4H-SiC, Mg–Ti defect pair (Mg_{Si}–Ti_{Si}), 4H polytype, charge 0, C1 symmetry, local vibrational mode: the 3rd highest of 4, mostly of atoms other than the defect's Mg, in a phonon gap by r2SCAN meta-GGA (remark: the ground state's spin is unsure) → largest single-atom fractional contribution to the mode kinetic energy among the 3 C neighbors 2.12 Å away from the Mg of the defect 0.40, squared amplitude of the normalized mass-weighted eigenvector on a C atom 2.12 Å from the defect Mg, 2nd largest of 3 such values 0.12, normalised kinetic energy distribution (KED) weight of the Si atom contributing more to the mode out of 2 nearby 0.07, fraction of the mode's kinetic energy localized on the defect's Mg atom 0.04, kinetic energy fraction of the mode localised on the 3rd largest contributor of the 3 C neighbours at 2.12 Å from the defect Mg 0.04, squared amplitude of the normalized mass-weighted eigenvector on a nearby Si atom (smaller value of 2 such atoms) 0.02